Relaxed structures from a DFT study of randomly placed Ga atoms on Al sites in CuAl2 (I4/mcm); 24.8 per 100 lattice sites, or 37% of the Al sites

They can include metastable forms, forms that only their symmetry keeps from distorting, and reference structures, such as a clean host or a free molecule. Many lattices were held, and may come from another functional. Learned potentials proposed many of the starting structures, and made any amorphous part.

A periodic cell (88 Al, 70 Cu and 52 Ga atoms), relaxed in PBEsol with the lattice free:
210
Lattice="-12.0088 -6.0032 4.8039 -6.0365 12.0285 -4.856 -3.0346 -9.0138 -12.1014" pbc="T T T"
Cu -9.06 3.034 -15.74
Al -8.104 -0.943 -14.523
Ga -9.977 0.941 -14.541
Cu -12.055 -0.002 -13.351
Cu -9.052 -2.987 -13.326
Cu -9.052 3.025 -13.317
Ga -11.167 -3.908 -12.154
Al -13.05 -2.026 -12.173
Al -3.99 -6.955 -12.09
Ga -8.113 -5.075 -12.127
Al -14.108 -5.046 -12.136
Al -5.068 -3.976 -12.065
Ga -17.169 -3.894 -12.102
Ga -6.964 -2.078 -12.079
Al -19.054 -2.012 -12.141
Al -16.02 -0.936 -12.144
Al -10.004 -0.947 -12.121
Al -14.104 0.973 -12.128
Al -8.092 0.972 -12.109
Al -11.073 2.033 -12.116
Al -10.04 5.03 -12.11
Cu -9.048 -9.014 -10.912
Cu -18.07 -5.993 -10.91
Cu -12.06 -6.007 -10.923
Cu -6.044 -6.021 -10.887
Cu -15.056 -2.998 -10.934
Cu -9.05 -3.027 -10.913
Cu -12.056 0.004 -10.943
Cu -6.045 0.006 -10.892
Cu -9.041 2.998 -10.898
Al -9.977 -11.074 -9.714
Ga -12.995 -9.942 -9.696
Ga -6.978 -9.945 -9.671
Al -17.123 -8.074 -9.709
Ga -11.115 -8.084 -9.689
Al -5.08 -8.069 -9.663
Ga -8.1 -6.952 -9.684
Ga -14.136 -6.912 -9.686
Al -10.013 -5.055 -9.719
Ga -3.962 -5.083 -9.673
Ga -16.009 -5.044 -9.682
Al -6.99 -3.962 -9.681
Al -19.008 -3.918 -9.707
Al -13 -3.94 -9.722
Ga -11.121 -2.06 -9.723
Al -17.084 -2 -9.702
Al -5.061 -2.036 -9.658
Al -20.115 -0.936 -9.717
Al -14.106 -0.946 -9.74
Ga -8.118 -0.926 -9.693
Al -16.011 0.962 -9.743
Al -10.004 0.955 -9.707
Al -13.019 2.04 -9.719
Al -6.989 2.072 -9.688
Al -11.11 3.947 -9.691
Ga -8.121 5.092 -9.697
Cu -12.025 -12.02 -8.505
Cu -15.074 -9.006 -8.504
Cu -9.039 -9.016 -8.484
Cu -18.068 -6.013 -8.503
Cu -12.046 -5.995 -8.504
Cu -6.04 -6.026 -8.467
Cu -15.027 -2.998 -8.508
Cu -9.044 -3.011 -8.507
Cu -18.08 0.021 -8.511
Cu -12.05 0 -8.516
Cu -6.036 0.03 -8.483
Cu -15.072 3.007 -8.518
Cu -9.059 2.986 -8.487
Cu -6.033 6.055 -8.479
Al -14.074 -11.044 -7.295
Al -11.071 -9.987 -7.282
Al -13.017 -8.04 -7.293
Al -16.01 -6.966 -7.267
Ga -9.956 -6.923 -7.287
Al -14.074 -5.041 -7.253
Ga -8.066 -5.044 -7.267
Al -5.055 -3.97 -7.283
Ga -17.133 -3.907 -7.3
Ga -11.114 -3.918 -7.281
Al -19.022 -2.023 -7.296
Al -13 -2.032 -7.303
Al -7 -2.031 -7.312
Al -9.997 -0.95 -7.288
Ga -15.968 -0.9 -7.31
Ga -3.968 -0.938 -7.294
Al -14.081 0.971 -7.311
Al -8.084 0.954 -7.257
Al -11.096 2.037 -7.3
Ga -17.11 2.068 -7.308
Al -5.113 2.087 -7.298
Al -13.016 3.966 -7.314
Ga -7.002 3.975 -7.321
Al -10.033 5.041 -7.284
Al -8.113 6.96 -7.269
Al -6.949 -8.083 -7.247
Al -2.085 -5.074 -7.244
Ga -6.962 9.949 -7.248
Cu -12.037 -12.017 -6.081
Cu -15.038 -9.002 -6.081
Cu -9.014 -9.009 -6.08
Cu -12.022 -6.006 -6.081
Cu -6 -6.006 -6.05
Cu -15.033 -2.982 -6.093
Cu -9.028 -3 -6.083
Cu -18.051 0.027 -6.083
Cu -12.041 -0.007 -6.087
Cu -6.017 0.003 -6.075
Cu -15.046 3.022 -6.099
Cu -9.046 3.01 -6.078
Cu -12.076 6.021 -6.078
Cu -6.055 6.005 -6.06
Cu -9.041 9.029 -6.06
Cu -3.009 -3.007 -6.043
Al -12.989 -9.974 -4.895
Ga -11.101 -8.09 -4.909
Al -14.09 -6.95 -4.895
Al -9.958 -5.063 -4.855
Al -16.024 -5.016 -4.925
Al -6.979 -3.959 -4.855
Ga -12.95 -3.918 -4.86
Ga -5.112 -2.106 -4.854
Al -17.07 -2.004 -4.899
Al -11.069 -2.033 -4.861
Al -8.075 -0.959 -4.87
Al -14.081 -0.933 -4.879
Al -9.991 0.939 -4.881
Ga -3.962 0.943 -4.855
Al -15.993 0.985 -4.88
Al -13.027 2.027 -4.909
Al -18.99 2.093 -4.882
Ga -6.986 2.056 -4.857
Ga -11.142 3.916 -4.913
Ga -17.081 4 -4.881
Al -14.125 5.081 -4.902
Al -8.112 5.089 -4.869
Ga -9.994 6.969 -4.863
Ga -8.065 -6.952 -4.824
Al -3.958 -5.056 -4.838
Ga -2.079 -0.937 -4.829
Ga -5.111 3.928 -4.83
Al -6.987 8.059 -4.848
Cu -15.01 -9.009 -3.661
Cu -12.013 -6.032 -3.669
Cu -15.059 -2.995 -3.682
Cu -9.024 -3.007 -3.664
Cu -12.043 0.002 -3.657
Cu -6.021 -0.008 -3.655
Cu -15.027 3.023 -3.663
Cu -9.039 3.018 -3.667
Cu -12.058 6.004 -3.671
Cu -9.036 9.037 -3.658
Cu -6 -5.996 -3.633
Cu -3.003 -3.016 -3.622
Cu -3.006 2.998 -3.64
Cu -6.04 6.015 -3.644
Ga -12.943 -8.095 -2.462
Ga -14.099 -5.055 -2.504
Al -11.062 -3.969 -2.466
Al -12.995 -2.036 -2.462
Al -9.982 -0.954 -2.464
Ga -15.971 -0.917 -2.488
Al -14.088 0.959 -2.458
Al -8.053 0.958 -2.471
Ga -11.082 2.054 -2.47
Ga -12.966 3.932 -2.466
Al -15.992 5.095 -2.481
Al -9.992 5.063 -2.474
Ga -14.115 6.972 -2.488
Ga -11.105 8.077 -2.461
Al -9.958 -6.933 -2.441
Al -8.055 -5.024 -2.429
Al -5.063 -3.962 -2.399
Al -6.994 -2.039 -2.435
Ga -3.961 -0.942 -2.418
Al -2.06 0.966 -2.41
Ga -17.095 2.084 -2.436
Al -5.063 2.052 -2.436
Al -7.019 3.991 -2.444
Ga -3.952 5.063 -2.425
Al -8.059 6.975 -2.444
Cu -12.039 -5.988 -1.254
Cu -15.056 -2.987 -1.264
Cu -9.044 3.008 -1.251
Cu -12.046 5.992 -1.256
Cu -9.036 -2.987 -1.235
Cu -12.048 0.01 -1.239
Cu -6.012 0.014 -1.23
Cu -15.035 3.04 -1.242
Cu -3.007 2.987 -1.207
Al -12.992 -3.938 -0.072
Ga -11.108 -2.063 -0.058
Ga -9.949 0.925 -0.064
Ga -6.966 2.074 -0.058
Al -10.004 -5.024 -0.038
Al -6.995 -3.953 -0.029
Al -5.073 -2.041 -0.019
Al -8.039 -0.963 -0.04
Al -14.084 -0.945 -0.036
Ga -2.05 -0.93 0.013
Al -3.945 0.94 -0.004
Ga -15.982 0.971 -0.034
Ga -12.984 2.069 -0.023
Al -17.059 3.999 -0.023
Cu -12.038 -5.981 1.174
Cu -9.019 -2.971 1.18
Cu -12.033 0.004 1.181
Ga -11.097 -3.929 2.407
Al -12.984 -2.046 2.395
Cu -12.001 -6.013 3.596

A periodic cell (88 Al, 70 Cu and 52 Ga atoms), relaxed in PBEsol with the lattice free:
210
Lattice="-2.9431 -3.1005 -12.1726 -2.9974 -15.0237 2.3288 -14.9496 3.0267 2.5111" pbc="T T T"
Cu -5.924 -6.092 -10.965
Cu -2.959 -3.104 -10.96
Cu -8.921 -3.09 -10.94
Ga -6.899 -16.069 -9.801
Ga -8.021 -13.047 -9.809
Al -9.895 -11.135 -9.776
Al -6.874 -10.058 -9.789
Al -4.963 -8.116 -9.782
Al -7.958 -7.086 -9.756
Al -10.949 -8.136 -9.723
Al -9.879 -5.129 -9.738
Al -3.894 -5.13 -9.729
Al -12.887 -4.073 -9.744
Ga -6.864 -4.008 -9.733
Ga -11.011 -2.183 -9.74
Ga -5.007 -2.127 -9.704
Al -13.965 -1.045 -9.684
Cu -8.964 -15.102 -8.574
Cu -5.97 -12.099 -8.587
Cu -11.908 -12.094 -8.545
Cu -14.894 -9.073 -8.53
Cu -8.92 -9.113 -8.535
Cu -17.882 -6.075 -8.501
Cu -11.916 -6.068 -8.523
Cu -5.945 -6.075 -8.544
Cu -14.923 -3.077 -8.493
Cu -8.94 -3.057 -8.505
Cu -2.954 -3.078 -8.528
Al -11.003 -16.044 -7.384
Ga -12.88 -14.121 -7.354
Al -10.984 -10.043 -7.35
Al -4.994 -10.048 -7.375
Al -3.904 -7.038 -7.355
Al -6.896 -14.151 -7.347
Al -18.852 -14.143 -7.299
Al -15.867 -13.055 -7.34
Ga -9.866 -13.032 -7.329
Ga -8.01 -11.152 -7.315
Al -19.966 -11.138 -7.283
Al -13.953 -11.103 -7.319
Ga -16.987 -10.012 -7.324
Ga -6.854 -8.162 -7.32
Al -18.866 -8.115 -7.273
Al -12.874 -8.104 -7.318
Ga -15.837 -6.991 -7.32
Ga -9.868 -7.016 -7.317
Ga -13.972 -5.117 -7.302
Ga -8.001 -5.122 -7.308
Al -4.966 -4.053 -7.293
Al -16.959 -4.017 -7.262
Al -10.999 -4.007 -7.295
Ga -12.883 -2.102 -7.263
Al -15.876 -1.023 -7.267
Ga -9.841 -0.99 -7.254
Al -6.881 -2.125 -7.245
Cu -14.918 -15.095 -6.143
Cu -8.954 -15.101 -6.145
Cu -17.919 -12.09 -6.109
Cu -11.912 -12.064 -6.106
Cu -5.963 -12.084 -6.148
Cu -8.956 -9.086 -6.11
Cu -14.934 -9.039 -6.097
Cu -17.901 -6.071 -6.066
Cu -5.94 -6.083 -6.114
Cu -11.926 -6.042 -6.083
Cu -14.93 -3.066 -6.052
Cu -8.948 -3.067 -6.073
Cu -2.942 -3.058 -6.091
Cu -11.9 -0.026 -6.049
Al -6.909 -16.059 -4.964
Al -5.018 -14.132 -4.951
Al -13.984 -13.022 -4.953
Al -16.958 -14.108 -4.932
Ga -10.98 -14.125 -4.885
Al -19.935 -13.053 -4.884
Al -7.963 -13.073 -4.905
Al -15.888 -11.087 -4.935
Al -9.868 -11.137 -4.862
Al -3.961 -11.064 -4.933
Ga -18.874 -10.012 -4.874
Ga -12.875 -10.001 -4.918
Al -6.92 -10.046 -4.901
Al -16.989 -8.098 -4.855
Ga -11.002 -8.109 -4.905
Al -5.027 -8.115 -4.892
Ga -14.025 -6.956 -4.855
Al -7.973 -7.044 -4.891
Al -3.922 -5.081 -4.891
Al -6.909 -4.028 -4.899
Al -4.995 -2.098 -4.863
Ga -14.017 -0.967 -4.868
Al -15.896 -5.059 -4.824
Al -9.889 -5.112 -4.843
Al -12.887 -4.017 -4.85
Al -16.959 -2.08 -4.826
Ga -10.997 -2.102 -4.834
Al -7.968 -1.034 -4.816
Al -15.881 0.941 -4.805
Cu -8.933 -15.097 -3.711
Cu -17.912 -12.063 -3.678
Cu -11.95 -12.085 -3.684
Cu -5.949 -12.067 -3.716
Cu -14.935 -9.051 -3.666
Cu -8.947 -9.067 -3.689
Cu -2.989 -9.043 -3.697
Cu -5.951 -6.042 -3.683
Cu -2.976 -3.033 -3.654
Cu -11.951 -6.066 -3.645
Cu -17.928 -6.048 -3.626
Cu -8.95 -3.061 -3.642
Cu -14.902 -3.037 -3.618
Cu -11.947 -0.039 -3.624
Al -5.01 -16.021 -2.57
Al -12.865 -14.114 -2.45
Al -6.91 -14.09 -2.501
Ga -15.861 -13.006 -2.52
Al -9.894 -13.025 -2.483
Ga -3.914 -12.997 -2.534
Ga -14.003 -11.114 -2.497
Al -7.989 -11.094 -2.477
Ga -10.995 -10.014 -2.473
Al -5.051 -9.985 -2.507
Ga -17.016 -9.95 -2.485
Al -6.953 -8.054 -2.465
Al -9.903 -7.013 -2.477
Ga -3.927 -6.975 -2.467
Al -7.991 -5.093 -2.46
Al -5.041 -3.977 -2.468
Al -12.885 -8.101 -2.438
Ga -15.863 -6.971 -2.403
Al -13.976 -5.064 -2.39
Ga -2.059 -5.075 -2.45
Ga -16.998 -3.951 -2.439
Ga -11.012 -4.002 -2.435
Al -12.89 -2.083 -2.412
Ga -6.914 -2.084 -2.429
Al -0.957 -2.021 -2.442
Al -15.892 -0.985 -2.37
Al -9.898 -0.982 -2.415
Ga -3.883 -0.949 -2.431
Ga -14.032 0.912 -2.36
Cu -8.949 -15.049 -1.288
Cu -17.9 -12.036 -1.253
Cu -5.952 -12.035 -1.276
Cu -8.96 -9.03 -1.252
Cu -2.991 -9.035 -1.272
Cu -11.947 -12.033 -1.25
Cu -14.918 -9.065 -1.226
Cu -11.95 -6.055 -1.214
Cu -5.973 -6 -1.235
Cu -14.934 -3.008 -1.181
Cu -8.962 -3.04 -1.215
Cu -3 -3.019 -1.222
Cu -11.96 -0.032 -1.196
Cu -5.957 -0.018 -1.195
Al -10.985 -14.065 -0.057
Al -5.024 -14.07 -0.083
Al -8.005 -12.992 -0.098
Al -3.947 -11.059 -0.053
Al -6.944 -9.998 -0.063
Ga -5.069 -8.089 -0.057
Ga -13.967 -13.029 -0.04
Ga -15.833 -11.121 0.005
Al -9.894 -11.077 -0.044
Ga -12.852 -9.935 0.014
Ga -16.988 -8.068 0.002
Ga -10.995 -8.06 0.016
Al -13.997 -6.984 0
Al -8.001 -6.99 -0.031
Ga -2.055 -6.963 -0.014
Ga -9.859 -5.111 0.007
Al -15.907 -5.033 0.035
Al -3.941 -5.045 -0.001
Al -6.916 -3.982 0
Ga -12.882 -3.946 0.024
Ga -0.907 -3.912 -0.027
Ga -11.01 -2.052 0.024
Ga -5.052 -2.076 0.028
Al -8.016 -0.975 -0.023
Al -2.03 -0.963 -0.021
Al -14.008 -0.937 0.031
Al -9.923 0.958 0.033
Cu -17.932 -12.003 1.18
Cu -11.947 -12.002 1.18
Cu -5.993 -12.026 1.154
Cu -14.934 -9.007 1.211
Cu -8.963 -9.027 1.19
Cu -2.981 -9.042 1.159
Cu -11.954 -6.006 1.218
Cu -5.978 -6.013 1.206
Cu -14.951 -2.972 1.245
Cu -8.942 -3.003 1.212
Cu -11.961 0.022 1.245
Ga -9.897 -12.964 2.336
Al -6.938 -14.042 2.356
Al -15.911 -12.995 2.392
Al -8.034 -11.057 2.376
Al -11.003 -9.96 2.425
Ga -17.022 -9.929 2.444
Al -15.903 -6.959 2.425
Al -9.914 -6.963 2.435
Ga -14.022 -5.047 2.421
Al -10.973 -3.969 2.409
Ga -14.03 -11.079 2.459
Al -12.912 -8.032 2.469
Al -12.9 -2.02 2.455
Al -13.989 1.003 2.486
Cu -17.934 -12.004 3.615
Cu -11.969 -12.025 3.605
Cu -14.973 -8.99 3.642

A periodic cell (88 Al, 70 Cu and 52 Ga atoms), relaxed in PBEsol with the lattice free:
210
Lattice="12.089 -6.0693 0.0006 -2.9505 -8.9614 12.1284 -2.9537 -8.966 -12.1331" pbc="T T T"
Cu -2.918 -8.974 -10.923
Ga 7.082 -14.078 -9.712
Ga 4.055 -12.936 -9.712
Al 2.138 -11.059 -9.706
Ga -0.848 -9.903 -9.713
Cu 3.12 -14.99 -8.511
Cu 0.075 -11.965 -8.501
Cu 6.105 -12.003 -8.498
Cu -2.927 -8.961 -8.501
Cu 3.061 -9.024 -8.49
Al 7.108 -15.972 -7.293
Al 5.172 -14.055 -7.273
Al -0.904 -13.988 -7.312
Al 8.13 -13.002 -7.29
Ga 2.141 -12.931 -7.305
Al -1.934 -10.983 -7.272
Al 4.052 -11.047 -7.284
Al 7.036 -9.971 -7.257
Al 1.031 -9.95 -7.244
Al -0.904 -8.03 -7.245
Cu 6.166 -18.002 -6.076
Cu 3.086 -14.996 -6.094
Cu 9.134 -15.017 -6.08
Cu 0.089 -11.999 -6.059
Cu 6.106 -11.994 -6.065
Cu 3.078 -9.005 -6.057
Cu 0.028 -5.972 -6.071
Al 2.175 -17.037 -4.876
Al 8.18 -17.038 -4.873
Ga -0.862 -15.925 -4.859
Al 5.178 -15.939 -4.881
Ga 0.996 -14.085 -4.864
Al 7.103 -14.04 -4.858
Al -1.973 -12.88 -4.853
Ga 4.046 -12.948 -4.876
Al 1.01 -8.042 -4.863
Ga 7.141 -20.04 -4.82
Ga 2.136 -11.054 -4.843
Al 8.147 -11.085 -4.818
Al 5.123 -9.969 -4.836
Al -0.914 -9.946 -4.849
Ga 7.007 -8.103 -4.827
Al 4.012 -6.973 -4.821
Al -2.011 -6.928 -4.839
Al -0.962 -3.952 -4.841
Cu 6.127 -17.986 -3.657
Cu 3.1 -15.005 -3.67
Cu 0.035 -5.997 -3.656
Cu 9.133 -15.034 -3.642
Cu -2.882 -14.949 -3.627
Cu 0.079 -11.993 -3.628
Cu 6.097 -12.018 -3.632
Cu 3.081 -9.005 -3.627
Cu 9.104 -9.036 -3.632
Al 4.095 -17.019 -2.45
Al 7.091 -15.978 -2.453
Al 5.16 -14.081 -2.468
Al 5.194 -20.033 -2.439
Ga 2.192 -18.909 -2.44
Al -1.913 -16.989 -2.434
Al -4.94 -15.896 -2.437
Al 1.065 -15.933 -2.413
Al -0.869 -14.014 -2.373
Ga 2.126 -12.963 -2.417
Al 8.153 -12.997 -2.425
Ga -3.855 -12.861 -2.445
Ga 4.018 -11.085 -2.415
Al 10.082 -11.097 -2.427
Al -1.96 -11 -2.44
Ga 7.03 -9.968 -2.394
Al 0.996 -9.918 -2.431
Al 5.114 -8.075 -2.377
Al 11.157 -8.13 -2.41
Al -0.925 -8.021 -2.438
Al 2.084 -6.979 -2.431
Al 8.124 -6.992 -2.404
Al 4.018 -5.068 -2.414
Al 1 -3.978 -2.426
Cu 3.137 -20.988 -1.218
Cu 0.118 -17.976 -1.225
Cu 6.15 -18 -1.227
Cu -2.914 -14.966 -1.207
Cu 3.127 -14.997 -1.222
Cu 0.073 -11.966 -1.199
Cu 6.082 -12.042 -1.212
Cu -2.956 -8.987 -1.214
Cu 3.059 -9.018 -1.202
Cu 9.11 -9.041 -1.214
Cu 0.052 -5.999 -1.228
Cu 6.087 -6.042 -1.204
Cu 3.034 -3.027 -1.23
Ga 5.225 -21.945 -0.003
Ga 7.092 -20.086 -0.023
Al 1.096 -20.019 -0.027
Al -1.893 -18.926 -0.029
Ga 4.052 -18.896 -0.037
Al 8.199 -17.089 0.006
Al -3.83 -17.014 -0.018
Al 2.144 -17.006 -0.016
Al 5.176 -15.957 -0.033
Al -0.867 -15.946 0.006
Ga 7.073 -14.089 -0.041
Al 1.058 -14.04 0.013
Al 4.051 -12.97 0
Ga -1.977 -12.898 0.03
Ga 2.133 -11.056 0
Al 8.147 -11.079 -0.03
Al 5.135 -9.977 0.004
Al -0.911 -9.92 -0.016
Al 7.08 -8.056 0.017
Al 1.011 -8.024 -0.013
Al 10.076 -7.041 0.019
Al -1.995 -6.937 -0.036
Ga 3.983 -6.936 0.002
Al 2.075 -5.05 -0.002
Al 8.127 -5.108 0.007
Al -0.94 -3.961 -0.025
Ga 5.113 -3.957 -0.027
Al 0.999 -2.059 -0.021
Cu 3.156 -20.973 1.195
Cu 0.137 -17.986 1.209
Cu 6.137 -18.011 1.199
Cu -2.919 -14.97 1.216
Cu 3.126 -15.01 1.211
Cu 0.084 -11.958 1.229
Cu 6.097 -12.019 1.207
Cu 9.098 -9.056 1.218
Cu -2.942 -8.972 1.221
Cu 3.059 -9.005 1.214
Cu 0.032 -5.99 1.206
Cu 6.075 -6.023 1.214
Cu 3.042 -3.017 1.202
Al 5.191 -20.038 2.43
Ga 2.183 -18.921 2.414
Ga 4.064 -17.064 2.414
Ga -1.935 -17.013 2.422
Ga 7.084 -15.978 2.414
Al -4.964 -15.883 2.432
Al 1.044 -15.916 2.41
Ga 5.186 -14.092 2.431
Al -0.886 -13.989 2.415
Ga 2.125 -12.967 2.426
Al -3.935 -12.938 2.416
Ga 8.198 -12.943 2.359
Ga 4.02 -11.093 2.428
Al 10.091 -11.082 2.403
Al -1.981 -11.004 2.432
Al 7.048 -9.973 2.404
Ga 0.96 -9.872 2.41
Ga 5.128 -8.082 2.392
Ga 11.193 -8.148 2.428
Al -0.926 -8.003 2.419
Al 2.063 -6.952 2.437
Al 8.145 -6.988 2.431
Al 3.997 -5.055 2.417
Al 0.993 -3.959 2.408
Cu 6.117 -18.004 3.642
Cu -2.93 -14.954 3.637
Cu 3.105 -14.997 3.647
Cu 9.136 -15.024 3.65
Cu 6.11 -12.016 3.633
Cu 9.108 -9.055 3.638
Cu 3.055 -9.02 3.625
Cu 0.01 -5.979 3.645
Cu 0.083 -11.954 3.652
Ga 8.197 -17.092 4.844
Ga -0.853 -15.915 4.836
Al 1.046 -14.03 4.843
Ga -1.991 -12.894 4.828
Ga 8.183 -11.103 4.848
Al 5.142 -9.969 4.836
Ga 7.044 -8.073 4.836
Al 3.997 -6.961 4.783
Ga 7.051 -20.098 4.864
Ga 2.169 -17.042 4.862
Al 5.132 -15.973 4.864
Ga 7.056 -14.09 4.858
Al 4.071 -12.964 4.874
Ga 2.166 -11.08 4.896
Ga -0.859 -9.868 4.891
Al 1.048 -7.992 4.873
Ga -2.018 -6.903 4.868
Al -0.904 -3.909 4.865
Cu 3.107 -8.999 6.045
Cu 6.14 -17.997 6.07
Cu 3.084 -14.975 6.072
Cu 9.12 -15.016 6.076
Cu 0.066 -11.988 6.065
Cu 6.124 -12.014 6.064
Cu 0.042 -5.961 6.079
Ga 7.05 -15.933 7.3
Ga -0.828 -14.053 7.3
Ga 5.145 -14.051 7.291
Al 8.195 -12.957 7.322
Al 2.136 -12.946 7.297
Ga -1.999 -11.025 7.323
Al 4.073 -11.042 7.291
Al 1.051 -9.947 7.266
Ga 7.028 -9.948 7.269
Al -0.902 -8.015 7.284
Cu 3.105 -15.005 8.507
Cu 9.13 -15.021 8.493
Cu 0.095 -11.983 8.481
Cu 6.129 -12.027 8.492
Cu 3.076 -8.994 8.475
Al 4.061 -12.957 9.689
Al 2.139 -11.046 9.669
Ga -0.849 -9.893 9.695
Ga 7.074 -14.088 9.75
Cu -2.932 -8.98 10.92
